DFT results

GAM gives In3Y in C2/m a density of states within about 0.4 eV of the Fermi level of 0.419 states/eV per atom. HSE06 predicts that a neutral Al-on-Ni antisite defect (AlNi) in Al4CuNi2Co in R-3m (simulation box of 32 atoms) has a density of states within about 0.4 eV of the Fermi level of 0.289 states/eV per atom. r2SCAN gives InSn2Ni3 in Cmcm a density of states within about 0.4 eV of the Fermi level of 0.486 states/eV per atom. OFR2 gives a neutral V-on-Cr antisite (next to 2 Cr and 6 V) in V3Cr5 in Im-3m (32-atom cell) a density of states within about 0.4 eV of the Fermi level of 0.859 states/eV per atom. r2SCAN+rVV10 gives a N atom occupying a C lattice site (NC) in GaCoFe2C in P2/m (1/6 substitution) a density of states within about 0.4 eV of the Fermi level of 0.559 states/eV per atom, a spin polarisation near the Fermi level of -45.39 %, a net spin moment of the cell of 32.41 μB and a largest spin moment on one atom of 2.230 μB. r2SCAN predicts that K2UBr6 in Fm-3m (remark: doubtful) has a density of states within about 0.4 eV of the Fermi level of 0.597 states/eV per atom and a spin polarisation near the Fermi level of 100 %. HSE06 predicts that a neutral Nb-site vacancy (VNb) in PdNbGe in P-62m (simulation box of 27 atoms) has a density of states within about 0.4 eV of the Fermi level of 0.454 states/eV per atom. HSE06 predicts that Rh5V in Amm2 has a density of states within about 0.4 eV of the Fermi level of 0.843 states/eV per atom. TM gives MoNbN2 in P63/mmc a density of states within about 0.4 eV of the Fermi level of 0.287 states/eV per atom. r2SCAN predicts that a neutral Fe-site vacancy (VFe) (next to 13 Fe and 1 Rh) in RhFe7 in R-3m (simulation box of 32 atoms) has a density of states within about 0.4 eV of the Fermi level of 0.642 states/eV per atom, a spin polarisation near the Fermi level of -53.29 %, a net spin moment of the cell of 78.46 μB and a largest spin moment on one atom of 3.044 μB. PBEsol gives ZnHf2Si in P-1 a density of states within about 0.4 eV of the Fermi level of 0.569 states/eV per atom. optPBE-vdW predicts that IrScBa2O6 in Fm-3m has a density of states within about 0.4 eV of the Fermi level of 0.423 states/eV per atom, a spin polarisation near the Fermi level of -23.47 % and a largest spin moment on one atom of 1.030 μB. PBEsol predicts that a Ga atom occupying a Si lattice site (GaSi) (site 3 of 3) in ZnPd3Sr2Si4 in C222 (1/12 substitution) has a density of states within about 0.4 eV of the Fermi level of 0.411 states/eV per atom. HSE06 gives a neutral Ni-site vacancy (VNi) (site 2 of 2) in GaNi6Ta in P-6m2 (simulation box of 24 atoms) a density of states within about 0.4 eV of the Fermi level of 0.340 states/eV per atom. PBEsol gives a neutral Al-site vacancy (VAl) (site 1 of 2) in AlWN2 in P3m1 (simulation box of 32 atoms) a density of states within about 0.4 eV of the Fermi level of 0.306 states/eV per atom. PBEsol predicts that Al substituting for Zn in Y2Ni3ZnGe4 in P-4m2 (1 in 4) has a density of states within about 0.4 eV of the Fermi level of 0.395 states/eV per atom. AM05 gives a neutral Ni vacancy (4-fold site) in TiCoNi2Si2 in P21/m (24-atom cell) a density of states within about 0.4 eV of the Fermi level of 0.692 states/eV per atom. BEEF-vdW gives a Pd atom occupying a Ni lattice site (PdNi) (site 2 of 4) in Ni4Co5Ir in P3m1 (Pd doping level: 8.33%) a density of states within about 0.4 eV of the Fermi level of 1.203 states/eV per atom, a spin polarisation near the Fermi level of -57.65 %, a net spin moment of the cell of 34.39 μB and a largest spin moment on one atom of 1.839 μB. r2SCAN gives a neutral Ir-site vacancy (v_Ir) (site 2 of 4) in NiIr9V2 in P4/mmm (simulation box of 48 atoms) a density of states within about 0.4 eV of the Fermi level of 0.862 states/eV per atom. HSE06 predicts that Nb3Ti5C4 in Cm has a density of states within about 0.4 eV of the Fermi level of 0.431 states/eV per atom. LDA gives a Sn atom occupying an In lattice site (SnIn) in InZnAg in P3m1 (1/9 substitution) a density of states within about 0.4 eV of the Fermi level of 0.323 states/eV per atom. r2SCAN gives a Zn atom occupying a Fe lattice site (ZnFe) (site 2 of 3) in RhFe5Hf6 in C2/m (1/10 substitution) a density of states within about 0.4 eV of the Fermi level of 0.517 states/eV per atom, a spin polarisation near the Fermi level of 28.36 %, a net spin moment of the cell of 3.079 μB and a largest spin moment on one atom of 1.113 μB. HSE06 gives a Pt atom occupying a Pd lattice site (PtPd) in Sn2Cu2Pd in P-6m2 (1/6 substitution) a density of states within about 0.4 eV of the Fermi level of 0.239 states/eV per atom. LDA predicts that a neutral Sc-on-Hf antisite defect (ScHf) in Hf2ScB6 in P-31m (simulation box of 27 atoms) (remark: doubtful) has a density of states within about 0.4 eV of the Fermi level of 0.211 states/eV per atom.